First-principles data

1. Fe2Gd [Fd-3m], V(Gd) (q = 0) center, 24-atom cell: GGA-PBEsol density of states within about 0.4 eV of the Fermi level 1.195 states/eV per atom, spin polarisation near the Fermi level -30.00 %, net spin moment of the cell 75.68 μB, largest spin moment on one atom 6.775 μB